ordered NiGe0.5Si0.5 (Pmn2_1), (010) facet, 5.3-Å-thick slab by PBE -> electronic DOS in a window of about ±0.2 eV centered on the Fermi energy 0.810 states/eV per atom
PtNiSi2 (Pmc2_1), (010) facet, 11.6-Å-thick slab by r2SCAN+rVV10 -> electronic DOS in a window of about ±0.2 eV centered on the Fermi energy 0.469 states/eV per atom
Zr2CN (P4/mmm), (110) facet, 9.3-Å-thick slab by WC -> electronic DOS in a window of about ±0.2 eV centered on the Fermi energy 0.207 states/eV per atom
NiCdSn2 (P-3m1), (10-10) facet, 3.7-Å-thick slab by PBEsol -> electronic DOS in a window of about ±0.2 eV centered on the Fermi energy 0.761 states/eV per atom
IrO2, (001) film, about 10 Å thick, with Sn for the outermost Ir by PBEsol -> electronic DOS in a window of about ±0.2 eV centered on the Fermi energy 0.491 states/eV per atom
TiCrN2 (P4/mmm), (110) facet, 8.3-Å-thick slab by r2SCAN -> electronic DOS in a window of about ±0.2 eV centered on the Fermi energy 0.278 states/eV per atom, spin polarization near E_F 5.29 %, largest atomic spin magnetic moment 2.869 Bohr magnetons
AgFeAs (P4/nmm), (001) facet, 18.3-Å-thick slab by PBE (remark: doubtful) -> electronic DOS in a window of about ±0.2 eV centered on the Fermi energy 0.483 states/eV per atom
PtCuAl3 (P3m1), (11-20) facet, 6.4-Å-thick slab by LDA -> electronic DOS in a window of about ±0.2 eV centered on the Fermi energy 0.338 states/eV per atom
θ-TaN, (11-20) facet, 7.3-Å-thick slab by PW91 -> electronic DOS in a window of about ±0.2 eV centered on the Fermi energy 0.528 states/eV per atom
TiCrSb2, (10-10)-oriented film, t ≈ 14 Å, outermost Sb atoms replaced with P by PBEsol -> electronic DOS in a window of about ±0.2 eV centered on the Fermi energy 0.632 states/eV per atom, spin polarization near E_F 13.06 %, largest atomic spin magnetic moment 2.518 Bohr magnetons
MnFe2 (P-3m1), (10-10) surface, 6.8 Å film by PBEsol -> electronic DOS in a window of about ±0.2 eV centered on the Fermi energy 1.246 states/eV per atom, spin polarization near E_F 28.38 %, largest atomic spin magnetic moment 3.038 Bohr magnetons
NbWS2Se2 (Cm) by optB88-vdW -> electronic DOS in a window of about ±0.2 eV centered on the Fermi energy 0.516 states/eV per atom
face-centered cubic Rh, (311) facet, 12.5-Å-thick slab by PBEsol -> electronic DOS in a window of about ±0.2 eV centered on the Fermi energy 1.504 states/eV per atom
beta-MoB (Cmcm) by r2SCAN -> electronic DOS in a window of about ±0.2 eV centered on the Fermi energy 0.424 states/eV per atom, Fermi velocity averaged over the Fermi surface 6.075 10⁵ m/s
Ta2NbRu3 (P4/mmm), (110) facet, 4.3-Å-thick slab by PW91 -> electronic DOS in a window of about ±0.2 eV centered on the Fermi energy 1.147 states/eV per atom
ordered Zr0.5Ti0.5Si (Pmn2_1), (010) facet, 6.7-Å-thick slab by PBEsol -> electronic DOS in a window of about ±0.2 eV centered on the Fermi energy 0.561 states/eV per atom
Y2AlSnGe2, (100) film, about 10 Å thick (on the ordered crystal's own axes), with Lu for the outermost Y by PBE (remark: doubtful) -> electronic DOS in a window of about ±0.2 eV centered on the Fermi energy 0.573 states/eV per atom
Si5C (I-4m2) by r2SCAN+rVV10 -> electronic DOS in a window of about ±0.2 eV centered on the Fermi energy 0.035 states/eV per atom
AlCu (R-3m), (11-20) surface, 5.5 Å film by LDA -> electronic DOS in a window of about ±0.2 eV centered on the Fermi energy 0.412 states/eV per atom
MoSi2-type Au2Al, (001) facet, 13.1-Å-thick slab by PBEsol -> electronic DOS in a window of about ±0.2 eV centered on the Fermi energy 0.265 states/eV per atom
RuNiSnSi (Pmn21) by r2SCAN -> electronic DOS in a window of about ±0.2 eV centered on the Fermi energy 0.396 states/eV per atom
Nb2W2Mo (C2/m), (100) surface, 19.4 Å film by PBEsol -> electronic DOS in a window of about ±0.2 eV centered on the Fermi energy 0.577 states/eV per atom
1T-PtSe2 (P-3m1), sheet, 4 layers by rev-vdW-DF2 (remark: doubtful) -> electronic DOS in a window of about ±0.2 eV centered on the Fermi energy 0.166 states/eV per atom
CoNiSi2, (010)-oriented film, around 12 Å in thickness, indices relative to the ordered structure's axes by PBEsol -> electronic DOS in a window of about ±0.2 eV centered on the Fermi energy 0.492 states/eV per atom